DFT results

lithium metastannate [C2/c] by HSE06 -> magnetic moment 0.0 μB/atom
Ba3Mg3Bi [P63/m] by a learned potential, which relaxed it where DFT didn't -> volume after relaxation with a machine-learning potential only 37.20 Å³ per atom, formation energy after relaxation with a machine-learned potential only -0.347 eV atom⁻¹, MLIP hull distance at the MLIP-optimized geometry 128 meV/atom
LiBeSb [F-43m] by r2SCAN -> ρ 4.17 g cm⁻³, formation energy with respect to competing phases 101 meV/atom, cohesive energy (E_coh) 2.88 eV atom⁻¹
Na3SrW4O7N5 [P1] by r2SCAN (remark: without LO-TO splitting) -> highest Γ-point phonon frequency 1081 cm⁻¹
CaCd2 [Fd-3m] by r2SCAN -> fraction of incident solar radiation absorbed by a flat surface 23 %, quasi-static Q_LSPR (−ε1/ε2) at 250 nm 0.80, reflectivity at 250 nm 53 %, visible light transmittance of a film 10 nm thick 38 %, difference in reflectivity between polarization directions at a wavelength of 250 nm 0 points
stannous sulfide [Pnma] by HSE06+D3 -> magnetic moment 0.0 μB/atom
wolframite nickel tungsten oxide by r2SCAN+rVV10 -> ρ 8.09 g cm⁻³
ICl3 [P-1] by r2SCAN+rVV10 with independent particles and HSE06's gap, at long wavelengths -> static birefringence Δn (IPA) 0.841, static refractive index in the independent-particle approximation 2.22
Na3Sc(BO3)2 [P-3] by r2SCAN -> magnetic moment 0.0 μB/atom
AgPb2InS4 [P2/m] by r2SCAN+rVV10 -> calculated VBM–CBM gap 0.0 eV
CoNiBeSi [F-43m] by r2SCAN -> cell volume per atom 10 Å³ per atom
RbPd5TlTe2 [P4/mmm] by phonons alone in r2SCAN, at 300 K -> r2SCAN electron mean free path at room temperature 8.4 nm
Rh3Pd3Pt4H2 [P-4m2] by r2SCAN -> ΔHf 0.0 eV atom⁻¹
YNi2Si2 [I4/mmm] by PBEsol -> lowest principal resistivity ρ_min at room temperature (phonon scattering only) 11.60 uOhm cm, ratio of the largest to the smallest principal resistivity 1.77, ρph(77 K) from Ziman's resistivity formula 2.22 uOhm cm, phonon-limited (1/ρ)(dρ/dT) at room temperature 0.38 % per K, electron mean free time in the Drude model at room temperature 11.8 fs, plasma frequency (PBEsol) 5.04 eV
magnesium scandium selenide spinel by DD-r2SCANH with spin-orbit coupling -> energy by which the lowest direct gap exceeds the band gap with the DD-r2SCANH functional 0.00 eV
LiNO3·H2O [P1] by vdW-DF3-opt2 -> ρ 1.80 g cm⁻³
Nb2B2C [R-3m] by r2SCAN+rVV10 -> incompressibility 306 GPa, modulus of elasticity in shear 199 GPa, elastic modulus 490 GPa
LiGaO2 [Pmc21] by a calculation of effective masses (r2SCAN on HSE06's structure, without spin-orbit coupling) -> averaged hole mass from the r2SCAN meta-GGA 2.78 m₀, electron DOS mass 0.38 m₀, smallest principal value of the conduction-band effective mass tensor 0.34 m₀, effective electron mass mn* in the direction of largest mass 0.44 m₀, splitting between the lowest and next conduction bands at the conduction band minimum 3.14 eV, valence-band DOS effective mass 4.48 m₀
Na2Tl [P-3m1] by r2SCAN -> ΔHf -0.1 eV atom⁻¹
Tl2BeF4 [P3] by G0W0 with spin-orbit coupling -> calculated VBM–CBM gap 5.2 eV
NaTlF4 [I41/amd] by HSE06 -> calculated VBM–CBM gap 4.0 eV
La3Si2As2 [R-3m] by r2SCAN+rVV10 -> ΔHf -1.3 eV atom⁻¹
Cs2LiAlF6 [Fm-3m] by r2SCAN (remark: without LO-TO splitting) -> highest Γ-point phonon frequency 518 cm⁻¹
MgCu2Si [P63/mmc] by r2SCAN, for the best-conducting or the mean polarisation (remark: above a zero of ε1 at 1.78 eV that is too damped to count) -> energy of the first plasmon for the polarisation of highest conductivity or averaged over polarisations 16.61 eV
ZrGeTe3Se [Pnma] by r2SCAN+rVV10 -> mh* along the heaviest direction 0.69 m₀, energy separation between the highest and second-highest valence bands at the VBM k-point 0.26 eV, smallest vertical gap to the next band up among states near the conduction band edge 0.00 eV, minimum splitting between the top two valence bands near the VBM 0.19 eV, energy separation between the CBM and the opposite-spin conduction band edge 0.00 eV, depth of the highest opposite-spin valence state below the valence band maximum 0.00 eV
NaMo2S4 [P2/c] by r2SCAN -> cell volume per atom 18 Å³ per atom
HgNbS2 [Pmc21] by r2SCAN+rVV10, from the optical spectrum -> Drude plasma energy ħω_p 3.14 eV
KBe2Br3Cl2 [C2] by PBEsol -> ΔHf -1.4 eV atom⁻¹
K4Li3Be3(BF4)F12 [P1] by PBEsol -> magnetic moment 0.0 μB/atom
La5AcIn2 [P4/mmm] by PBEsol -> cell volume per atom 32 Å³ per atom
Ta7O15 [I-4m2] by r2SCAN+rVV10, from the optical spectrum -> Drude plasma energy ħω_p 4.19 eV
disodium selenate [Fddd] by r2SCAN -> magnetic moment 0.0 μB/atom